Calculated properties

| formula | case | theory | remark | binding energy of 2 H relative to free atoms (positive = bound), in charge state +1 before and after [eV] |
|---|---|---|---|---|
| an O vacancy with added 2 H near the interface of Al2O3 on GaN(0001) | 1.1 Å into the amorphous Al2O3 from interface 1, the Ga face, (0001), of GaN against Al2O3 | HISS | one site in one model; includes a wider rearrangement of the stack; not checked against measurements | 4.17 |